Calculated properties

Sr$_{3}$Ga$_{4}$O$_{9}$ [P$\bar{1}$]; r2SCAN0 (remark: without LO-TO splitting); highest zone-center phonon frequency 790 cm⁻¹